First-principles data

Cu2SeSO8 [Amm2] by DFT (PBEsol) (remark: doubtful: the cell and its end members may not have kept one structure) => energy of mixing from CuSeO4 and CuSO4 in the Cmcm structure 6.025 meV/atom